Calculated properties

Crystal	Space group	System	Functional	Remark	Result
Cs2TiCl2Br4	I4/mmm	-	r²SCAN	doubtful	harmonic average of the effective mass of holes over crystal directions 1.236 m0
C12H4N2Se2	P-1	-	r²SCAN+D3(BJ)	doubtful	harmonic average of the effective mass of holes over crystal directions 2.999 m0
Rb2CdGeSe4	I-4	shear strain of +3% between the [100] and [001] directions	r²SCAN	-	harmonic average of the effective mass of holes over crystal directions 0.802 m0; strain energy 0.888 meV per atom; shearing stress 0.298 GPa
Sr2ZnWO6	I4/m	-	PBEsol	doubtful	harmonic average of the effective mass of holes over crystal directions 0.817 m0
LiO4Cl	P4_2/nmc	-	LDA	-	harmonic average of the effective mass of holes over crystal directions 2.516 m0
Cs2K3AuO2Te	P-4m2	at the lattice parameters of K3Rb2AuO2Te	TM	doubtful	harmonic average of the effective mass of holes over crystal directions 1.402 m0
β-BeO	-	under uniaxial strain of -3% in the [100] direction	HSE06	doubtful: two programs disagree under PBEsol	harmonic average of the effective mass of holes over crystal directions 1.569 m0
ZnInGaSe3Te	P1	under uniaxial strain of -1.2% in the [100] direction	PBEsol	-	harmonic average of the effective mass of holes over crystal directions 0.223 m0; strain energy 0.403 meV per atom; σ (uniaxial, tension positive) -0.377 GPa
CoI3	C2/m	+1.6% axial strain along [010] at fixed cross-section	r²SCAN+rVV10	doubtful	harmonic average of the effective mass of holes over crystal directions 1.359 m0
O1-NiO2	P-3m1	shear strain of +2.25% between the [11-20] and [1-100] directions	HSE06+D3	doubtful	harmonic average of the effective mass of holes over crystal directions 1.830 m0
Mg3BN3	P4/mmm	-	r²SCAN	doubtful	harmonic average of the effective mass of holes over crystal directions 0.821 m0
CaZn2O3	Immm	-	LDA	-	harmonic average of the effective mass of holes over crystal directions 1.101 m0
Ga2AlB2As5	Cm	+1% (010) biaxial strain, out-of-plane dimension fixed	PBEsol	doubtful: the gap is so narrow that the bands may be inverted	harmonic average of the effective mass of holes over crystal directions 0.323 m0
ordered Mg0.8Zn0.2Se	R3m	-	mTASK	-	harmonic average of the effective mass of holes over crystal directions 0.609 m0
Hf4SnS9Se	P3m1	-	vdW-DF	-	harmonic average of the effective mass of holes over crystal directions 0.318 m0
CaF2	Fm-3m	-	PBEsol	-	harmonic average of the effective mass of holes over crystal directions 2.037 m0